compound	space group	system	functional	result
Ga4TeSe3	P6_3mc	at 600 K	r²SCAN+rVV10	median vg (heat carriers, lowest-κ direction) 1.3 km s⁻¹; τ_median of heat carriers along the axis of smallest κ 39 ps
Ca4CN4	Pnma	-	r2SCAN	average Ca vibrational frequency ωav 217 1/cm; average C vibrational frequency ωav 836 1/cm; average N vibrational frequency ωav 449 1/cm
Ag2SrBaSe2F2	P4mm	holes	r²SCAN with spin–orbit coupling	max. power factor/τ (T = 300 K) 7.2 ×10¹⁰ W/(m K² s); max. power factor/τ (T = 600 K) 20 ×10¹⁰ W/(m K² s); max. power factor/τ (T = 900 K) 31 ×10¹⁰ W/(m K² s)
C10H12S4	P-1	-	r²SCAN+rVV10	high-frequency edge of the phonon DOS 3135 1/cm; highest LO phonon frequency at Γ 3135 1/cm; mean vibrational frequency 1090 1/cm; Debye temp. (from avg. phonon frequency) 2091 K; widest phononic band gap 1336 1/cm; zero-point energy 202.7 meV atom⁻¹